DFT results

Q: What does r2SCAN give for orthorhombic Ba3Sn2S (Cmmm, orthorhombic)?
A: The D_calc is 4.93 g/cm3, the cohesive energy per atom is 3.90 eV atom⁻¹ and the DOS at the Fermi level is 0.469 per eV per atom.

Q: What does r2SCAN give for monoclinic Zn2Pt3O8 (C2/m, monoclinic)?
A: The D_calc is 9.32 g/cm3, the ΔE vs. competing phases is 40 meV per atom and the cohesive energy per atom is 4.20 eV atom⁻¹.

Q: What does r2SCAN give for tetragonal LiCaN (P4/nmm, tetragonal)?
A: The D_calc is 2.84 g/cm3 and the cohesive energy per atom is 3.52 eV atom⁻¹.

Task: estimate the r2SCAN+rVV10 result for monoclinic KGeClF2 (P21/m, monoclinic).
Answer: D_calc 2.91 g/cm3, ΔE vs. competing phases 66 meV per atom and cohesive energy per atom 3.89 eV atom⁻¹

Task: estimate the r2SCAN+rVV10 result for hexagonal Ba2PtCuP2 (P-6m2, hexagonal).
Answer: D_calc 7.02 g/cm3, ΔE vs. competing phases 36 meV per atom, cohesive energy per atom 4.67 eV atom⁻¹ and DOS at the Fermi level 0.30 per eV per atom

Q: What does r2SCAN+rVV10 give for monoclinic BeV2O6 (C2/c, monoclinic)?
A: The D_calc is 2.91 g/cm3, the ΔE vs. competing phases is 18 meV per atom and the cohesive energy per atom is 6.03 eV atom⁻¹.

Q: What does r2SCAN+rVV10 give for fluorite CdF2?
A: The D_calc is 6.47 g/cm3, the ΔE vs. competing phases is -869 meV per atom and the cohesive energy per atom is 3.56 eV atom⁻¹.
Experimentally, CdF2 (Fm-3m) has a density of 6.39 g/cm³ and a cohesive energy of 3.32 eV per atom (heats of formation).

Task: estimate the r2SCAN+rVV10 result for monoclinic HgP4 (P2/m, monoclinic).
Answer: D_calc 4.67 g/cm3, ΔE vs. competing phases 58 meV per atom and cohesive energy per atom 2.93 eV atom⁻¹